Calculated properties

gaseous ZnEt(iPr) (name: ethyl(isopropyl)zinc) was studied in G0W0@ωB97X-D3(BJ)//ωB97X-D3(BJ), where its negative of the energy of occupied level 1 relative to vacuum, counted from the highest, degenerate levels grouped equals 8.6 eV.